Computed values

1. Ag2GeSTe2 (space group Cmc21), (010) surface, 10.9 Å film: LDA electron affinity 4.9 eV
2. Ga4SiO8 (space group #12), (001) slab, 7.5 Å film: PBEsol electron affinity 5.7 eV
3. diarsenic triselenide (space group #12), nanosheet, 1 layer: r2SCAN+D3(BJ) electron affinity 4.3 eV
4. TlCrO2Cl2 (space group Pmm2), sheet, 2 layers: r²SCAN (remark: doubtful) electron affinity 6.3 eV
5. Cu2HfS3 (space group #11), (010) slab, 7.3 Å film: r2SCAN+D3(BJ) electron affinity 3.9 eV
6. IrSbS (space group #29), (100) slab, 6.0 Å film: HSE06 electron affinity 4.3 eV
7. CuZn2P2O8 (space group #2), (001) slab, 6.1 Å film: HSE06 electron affinity 5.0 eV
8. SrCuBi (space group #187), (11-20) slab, 13.6 Å film: HSE06 (remark: doubtful) electron affinity 3.2 eV